DFT results

Q: What does HSE06 + one-dimensional multiphonon theory give for Al on Hf's site in HfO2 [Pca21] (net spin 1 μB at charge 0 and 0 μB at charge -1) (remark: the same atoms are lower as another defect; from an extrapolated curve; near or past the s-wave limit, so it only shows fast capture; such values missed their lab check badly, and real capture can be far faster)?
A: The direct NMP hole capture cross section, 300 K, charge state -1 is 2.1e-13 cm², the direct NMP hole capture cross section, 150 K, charge state -1 is 4.4e-13 cm², the direct NMP hole capture cross section, 450 K, charge state -1 is 1.3e-13 cm², the C_p (300 K, direct multiphonon capture, defect charge q = -1 before capture) is 1.3e-06 cm³/s and the thermal activation energy of σ_p near 300 K, hole capture by the defect in charge state -1 is -0.03 eV.

Q: What does r2SCAN + one-dimensional multiphonon theory with HSE06 coupling give for Tc on Al's site in wurtzite AlN [P63mc] (net spin 0 μB at charge 0 and 1 μB at charge -1, in a metastable form at charge -1) (remark: such values missed their lab check badly, and real capture can be far faster)?
A: The direct MPE electron capture cross section at 300 K (initial charge 0) is 1.6e-17 cm².

Q: What does HSE06 + one-dimensional multiphonon theory give for H in an interstitial position neighboring antisite As on the Ga sublattice in ZB GaAs (total magnetic moment 1 μB for q = 0 and 0 μB for q = -1) (remark: one charge is never the lowest (negative U); such values missed their lab check badly, and real capture can be far faster)?
A: The direct MPE electron capture cross section at 300 K (initial charge 0) is 4e-15 cm², the direct MPE electron capture cross section at 150 K (initial charge 0) is 2.3e-15 cm², the direct MPE electron capture cross section at 450 K (initial charge 0) is 4.9e-15 cm², the electron capture coefficient C_n at 300 K by direct multiphonon capture, initial charge state 0 is 1.9e-07 cm³/s and the activation energy of the electron capture cross-section near 300 K, charge state 0 is 0.02 eV.

Q: What does HISS + one-dimensional multiphonon theory with HSE06 coupling give for a substitutional Sn impurity at the Y site in cubic Y₂O₃ [Ia3̄] (6-coordinate Y site, mean Y–O bond length 2.28 Å, spin-only moments 1 μB (charge -2) and 0 μB (charge -3)) (remark: one charge is never the lowest (negative U); depends on where the coupling is taken; such values missed their lab check badly, and real capture can be far faster)?
A: The direct MPE electron capture cross section at 300 K (initial charge -2) is 3.9e-22 cm².